RPBE on r²SCAN geometries predicts that Au-for-Ti substitution in amorphous Ti$_{35}$Al$_{15}$N$_{50}$ (site-averaged) (remark: not checked against measurements; a learned potential made the glass; sites were chosen for an easy hop of the host's atom) has a barrier to jump into a neighbouring Ti vacancy of 0.62 eV.